splitting of chemisorbed Al(CH3)ClI into adsorbed Al(CH3)I and a chlorine adatom on Al-terminated Al3Ti(110) | RPBE//rev-vdW-DF2 | activation barrier from the adsorbed reactant 0.20 eV | energy of the transition state relative to the gas-phase reactant -0.80 eV
amorphous InGaZnO4, Zn atom (bonded to 5 O; 3.64 Å from the defect) at an O vacancy holding two H (charge 0; as two H on metals; the missing O was bonded to 3 In and 1 Zn; nearest metals In at 2.1 Å, In at 2.3 Å, Zn at 2.3 Å, In at 2.4 Å and Zn at 2.9 Å) | HSE06 on r2SCAN geometries (remark: such values missed their lab check; a learned potential made the glass; includes a lasting rearrangement of the glass) | quadrupole coupling C_Q of ⁶⁷Zn 29.9 MHz
splitting of cyclo[CH(SiCl3)CHCHCHCH]* into cyclopentadienyl* and SiCl3* on CsCl-type RuSi(110) with mixed Ru/Si termination | rev-vdW-DF2 | Si-C distance in the transition state (breaking bond) 2.53 Å | magnitude of the transition state's imaginary frequency (rigid slab) 130 cm-1 | net Bader charge on the adsorbate in the transition state -0.66 e | zero-point correction to the forward barrier -0.08 eV
gaseous WCl2Br, name: bromodichlorotungsten | ωB97M-V without VV10//ωB97X-D3(BJ) | dipole moment 0.13 D
ordinary Si–Si bond in the vicinity of the Si(001)/Si4O5N2 interface, 1.0 Å into the Si from interface 1, total charge 0, reaction: Si-Si + HF → Si-F + H-Si | DFT-r2SCAN (remark: one path at one site in one model; not checked against measurements) | energy of the initial state relative to the neutral site alone and HF in the gas -0.25 eV | energy of the transition state relative to the neutral site alone and HF in the gas 1.07 eV | energy of the final state relative to the neutral site alone and HF in the gas -0.81 eV
adsorbed AlCl3 on bare Co(0001), adsorbed as the whole molecule, 1.19 per square nanometre | r2SCAN+rVV10 (remark: this method missed its lab check; at best metastable, as a reacted form is lower in r2SCAN+rVV10) | adsorption energy (against half a free Al2Cl6 molecule) -1.18 eV
amorphous Si3N4 functionalized with NH2 (4.3/nm²) and NH (4.3/nm²), etch step (*N)2SiF2 + H2O(g) → (*N)SiF2(OH) + *NH (H2O breaking the Si-N back bond; once the site has reacted with 1 HF), Si site with initial bond lengths Si-F 1.59, 1.61 Å and Si-N 1.73, 1.75 Å, breaking the 1.73 Å bond, 1.16 nm² cell | rev-vdW-DF2//r2SCAN+rVV10 (remark: not checked against measurements; its edge-sharing tetrahedra may be unusually reactive; one patch of a glass that a learned potential made; one site of one small amorphous model; the surface is metastable, as it has a lower form) | reaction energy (from the separated reactants to the product) 0.72 eV
SiO2/4H-SiC stack with (0001) and (000-1) interfaces (model 2), O atom (bonded to 2 Si at 1.61 to 1.62 Å with an angle of 137°; 5.6 Å into the amorphous SiO2 from the interface at the C face (000-1) of 4H-SiC) in a stack | PBEsol ΔSCF on HSE06 geometries (remark: atoms' shifts narrowly missed their lab check; one small model of the interface) | core-level O 1s binding-energy shift (relative to the mean line inside the amorphous SiO2) -0.05 eV | initial-state part of the O 1s shift (relative to the mean line inside the amorphous SiO2) -0.01 eV | final-state (screening) part of the O 1s shift (relative to the mean line inside the amorphous SiO2) -0.04 eV
gaseous AlClI, name: chloroiodoaluminium | B2GP-PLYP-D3(BJ)//ωB97X-D3(BJ) (remark: not checked against measurements) | vertical ionization energy 8.28 eV | vertical electron affinity 1.81 eV | adiabatic electron affinity 2.42 eV | anion vertical detachment energy 2.86 eV
hydrogen-passivated Ge(100)-2×1 surface with one hydrogen atom on each dimer atom, etch step (*Ge)2(*GeH)GeF + HF(g) + H2O(g) → (*Ge)2GeF2 + *GeH2 + H2O(g) (HF breaking the Ge-Ge dimer bond, with H2O as the proton's relay), in-plane cell area of 1.28 nm² | HSE06-D3(BJ)//r2SCAN+rVV10 (remark: r2SCAN+rVV10 missed its lab check on barriers) | activation barrier (from the adsorbed state) 1.35 eV | transition-state energy (relative to the separated reactants) 0.48 eV | reverse barrier (from the adsorbed products) 1.29 eV
HfO2 (hafnium oxide) (space group Pca2_1), vacancy-mediated nitrogen diffusion on the oxygen sublattice, path: the lowest for long-range travel along one line, charge -1 | DFT-HSE06 (remark: a change of spin could lower the barrier; a rival form or path lies close; not checked against measurements) | migration volume (positive if pressure raises the barrier) 2.6 Å³ | slope of the migration barrier with tensile biaxial strain in the (001) plane 38 meV/% | slope of the migration barrier with tensile strain under uniaxial stress along [100] 23 meV/%
gas-phase ligand exchange between WCl6 and AlH(CH3)2 to form WHCl5 and Al(CH3)2Cl | ωB97M-V//ωB97X-D3(BJ) (remark: not checked against measurements) | activation enthalpy at 298 K (from separated reactants, singlet path) 11.9 kJ/mol
B4 zinc oxide, Ag(Zn), charge -1, atom: Zn with 4 O at 1.91 to 1.99 Å, 3.2 Å from the defect | HSE06 ΔSCF on r2SCAN geometries (remark: such values missed their lab check, which had only other elements) | core-level Zn 2p binding-energy shift (relative to the perfect crystal) -0.56 eV
amorphous Al2O3 with 7.2 OH per 100 Å² of surface, MoO2Cl2 adsorbed on a full inhibitor layer of 1,2,4-triazole (bound by triazole + OH* → C2H2N3* + H2O; 2.7 per nm²), 1.11 nm² surface unit cell, gas-phase pressure of 10 Pa | transition-state theory on r2SCAN+rVV10 (remark: not checked against measurements; one patch of a glass that a learned potential made; the slab has a lower form; with estimated vibrations) | log10 of the equilibrium fractional coverage by the intact molecule, ignoring reactions (400 °C) -4.0
gas-phase reaction VI2 → VI + I | r2SCAN-D4//PBE0-D3(BJ) | bond dissociation enthalpy at 298 K 316.7 kJ/mol
reaction Ti(CH3CH(CH2)CH3)(CH3)Cl2* + H* → Ti(CH3)Cl2* + CH3CH(CH3)CH3* on Al-terminated γ-TiAl(110) | harmonic transition-state theory on optB88-vdW//rev-vdW-DF2 (remark: the same calculation in rev-vdW-DF2 missed its lab check on barriers; a much lower path may exist) | log10 of the forward rate constant in s⁻¹ (200 °C, per site at unit coverages) -0.5 | log10 of the forward rate constant in s⁻¹ (300 °C, per site at unit coverages) 2.0 | log10 of the forward rate constant in s⁻¹ (400 °C, per site at unit coverages) 3.8 | log10 of the backward rate constant in s⁻¹ (300 °C, per site at unit coverages) 0.9
neutral Nb atom interacting with a neutral Os atom in vacuum, spin-polarized (unrestricted), lowest state found | scalar-relativistic r2SCAN (remark: spin-contaminated, so the true ground state's may differ) | net number of unpaired spins (0.4 Å apart) 1 | net number of unpaired spins (2 Å apart) 1
gas-phase dissociative electron attachment e⁻ + Ni(EtCp)H → Ni(EtCp) + H⁻ | B2GP-PLYP-D3(BJ)//ωB97X-D3(BJ) (remark: not checked against measurements) | thermochemical threshold energy at 0 K 1.74 eV
amorphous InGaZnO_x (In/Ga/Zn molar ratio 10/1/1), O atom (bonded to 4 In at 2.10 to 2.32 Å), undefected host, quenched structure no. 2 | DFT-r2SCAN (remark: such values missed their lab check; a learned potential made the glass) | quadrupole coupling C_Q of ¹⁷O -1.02 MHz | field-gradient asymmetry η 0.87
step in which adsorbed CH3C(C)CC(CH)CH2 and adsorbed O react to give adsorbed CH2C(C)CC(CH)CH2 and adsorbed OH on Ru(10-15) | optB88-vdW//rev-vdW-DF2 (remark: the same calculation in rev-vdW-DF2 missed its lab check) | activation barrier from the separately adsorbed reactants 1.24 eV
formation of Mo(CO)* and NH2* from Mo(NH2)(CO)* on the Mo/N-terminated (001) facet of β-phase Mo2N | optB88-vdW//rev-vdW-DF2 (remark: this method puts whole depositions too far uphill) | reaction energy (each species adsorbed separately) 0.71 eV
ZrSi2 (space group Cmcm), randomly placed Zr vacancies, 11.8 per 100 lattice sites, or 35% of the Zr sites | DFT-PBEsol (remark: many defects may have changed form on relaxing; a cell changed shape, which a film might not allow) | density of states at the Fermi level 0.38 states/(eV atom)
bare W(100), one impact of a neutral 25 eV He atom, incident along the normal, on a line that passes 0.53 Å from W at the top and 1.73 Å from W 1.5 Å below the top, slab at 0 K | r2SCAN molecular dynamics (remark: not checked against measurements; one trajectory, not a mean) | kinetic energy of the reflected He 23.79 eV | share of its energy that the reflected He keeps 95.2 % | exit angle of the reflected He (from the normal) 66 degrees | scattering angle of the reflected He (from its incident direction) 114 degrees
7-layer WSe2 with AbA BcB CaC AbA BcB CaC AbA stacking, stacking written from the bottom layer up, anion sites capitalized | HSE06 on r2SCAN+rVV10 geometries (remark: not checked against measurements) | calculated band gap 1.51 eV
α-AlF3(01-12) with a single AlF3 ad-unit, reaction AlBr* + F* + HBr(g) → AlBr2* + HF(g) at the added Al atom (originally bonded to 5 F), cell area 1.92 nm² | RPBE//r2SCAN+rVV10 (remark: not checked against measurements; a state may be metastable) | reaction energy of the ligand's uptake 0.57 eV
pseudomorphic Pt on Zr(0001) | r2SCAN+rVV10 | biaxial misfit strain (positive if stretched) (against its own fcc (111)) 16.5 %
one O2 molecule on free-standing nanoporous graphene (one C6 ring removed, 6 pore-edge C atoms replaced by O), in its physisorption well on the way out | r2SCAN+rVV10 | largest displacement of an atom of the sheet 0.02 Å | net spin moment 2 μB
CH3N(CH)CH2* on Mo(110) | rev-vdW-DF2 | net Bader charge on the adsorbate -0.96 e | work function change on adsorption (one adsorbate per 1.12 nm²) -0.77 eV | highest harmonic wavenumber of the adsorbate 3037 cm-1
polar orthorhombic (Pca21) HfO2 with Lu on 12.5% of the cation sites and Ta on 12.5% of the cation sites, stress-free, one quasi-random Hf24Lu4Ta4O64 cell, single domain, axis 1 the long one and 3 along the polarization as counted from fluorite | DFT-HSE06 (remark: not checked against measurements) | elastic constant C11 342 GPa | elastic constant C22 404 GPa | elastic constant C33 395 GPa | elastic constant C23 128 GPa | elastic constant C13 96 GPa | elastic constant C12 130 GPa
IrAl (space group Pm-3m), freestanding 1.06 nm (110) film, 5-layer slab at 300 K, current in the [1-10] direction | DFT-r2SCAN (remark: not checked against measurements) | ballistic conductance per width 7.23 G₀/nm | ballistic conductance per cross-sectional area 0.529 ×10¹⁵ S/m² | ratio to the bulk's ballistic conductance per area 1.73 | ratio to the bulk's conductivity (at the same constant relaxation time) 1.49
a-InZnO (In:Zn = 1:3), O atom (bonded to 4 Zn; 2.49 Å from the defect) at an O vacancy (charge +2; the missing O was bonded to 1 In and 3 Zn; nearest metals Zn at 1.7 Å, In at 2.0 Å, Zn at 2.6 Å, Zn at 3.1 Å and Zn at 3.2 Å) | HSE06 on r2SCAN geometries (remark: such values missed their lab check; a learned potential made the glass) | quadrupole coupling C_Q of ¹⁷O 3.17 MHz
MoSi2(10-11) surface reaction CHCHCHCHCH* → CHCHCHCCH* + H* (hexagonal crystal structure, Si-terminated slab) | r2SCAN+rVV10//rev-vdW-DF2 (remark: not checked against measurements) | reaction energy (each species adsorbed separately) -0.30 eV